When the NbNi₂Zn₃(101) surface in P4/mmm, no. 123 (10.9 Å film) is calculated with DFT (r2SCAN), the computed energy band gap is 0.0 eV.

We ran hybrid DFT (HSE06) on the Sc₃Ru₃BP₂(10-10) surface in P-62m, no. 189 (16.9 Å film) and found that its computed energy band gap is 0.0 eV.

When As₂OS₂ in P1, no. 1 is calculated with PBEsol+D3(BJ), the computed energy band gap is 1.1 eV.

We ran HISS on Mg₂Ga₂S₂Se₃ in P-3m1, no. 164 and found that its computed energy band gap is 2.1 eV.

We ran HSE06+D3 on ZrSe₂Cl₂ in C2/m, no. 12 and found that its computed energy band gap is 2.0 eV.

When the (110) surface of In5S7 in C2/m (7.2 Å film) is calculated with hybrid DFT (HSE06), the computed energy band gap is 0.3 eV.

We ran hybrid DFT (HSE06) on the KBH₄(001) surface in P4₂/nmc, no. 137 (13.0 Å film) and found that its computed energy band gap is 6.9 eV.

When Y₅ScN₆ in C2/m, no. 12 is calculated with hybrid DFT (HSE06), the computed energy band gap is 1.1 eV.

We ran hybrid DFT (HSE06) on the Zr₃Se₂(100) surface in I4/mmm, no. 139 (7.3 Å film) and found that its computed energy band gap is 0.0 eV.

When Li₂ZrCoCu₂Al₃ in Amm2, no. 38 is calculated with r2SCAN+rVV10, the computed energy band gap is 0.0 eV.

When the (100) surface of BaAg4Sb2 in P42/mnm (8.5 Å film) is calculated with DFT (PBEsol), the computed energy band gap is 0.0 eV.

When Sc₄LiAg₃Se₈ in I-4, no. 82 is calculated with DFT (PBEsol), the computed energy band gap is 0.6 eV.

We ran hybrid DFT (HSE06) on the Ca₇Pd₂Au₂(010) surface in Imm2, no. 44 (7.6 Å film) and found that its computed energy band gap is 0.0 eV.

When the AgAl(110) surface in P4/mmm, no. 123 (10.1 Å film) is calculated with hybrid DFT (HSE06), the computed energy band gap is 0.0 eV.

When Ba₂CuSi₂O₇ in P-42₁m, no. 113 is calculated with hybrid DFT (HSE06), the computed energy band gap is 3.6 eV.

When HfZrV₂C₃N in P2/m, no. 10 is calculated with hybrid DFT (HSE06), the computed energy band gap is 0.0 eV.

When the (101) surface of V3Mo2Rh in P4/mmm (5.7 Å film) is calculated with HISS, the computed energy band gap is 0.0 eV.

When La₄RuZn₂ in C2/m, no. 12 is calculated with hybrid DFT (HSE06), the computed energy band gap is 0.0 eV.

We ran HISS on the L21 YAg₂In(110) surface (4.9 Å film) and found that its computed energy band gap is 0.0 eV.

We ran r2SCAN+SOC on the LaCuIrGe₂(100) surface in I-4m2, no. 119 (4.2 Å film) and found that its computed energy band gap is 0.0 eV.

We ran DFT (r2SCAN) on Y₂CrFe₃Co₂C₂ in Fmmm, no. 69 (remark: doubtful: the cell isn't fully relaxed) and found that its computed energy band gap is 0.0 eV.

When RbAgO₂ in C2/c, no. 15 is calculated with HISS, the computed energy band gap is 3.7 eV.

We ran HISS on RbSnCl₃ in P2₁/m, no. 11 and found that its computed energy band gap is 4.1 eV.

We ran r2SCAN+D3(BJ) on Rh₄Zn₃Sb in I4/mmm, no. 139 and found that its computed energy band gap is 0.0 eV.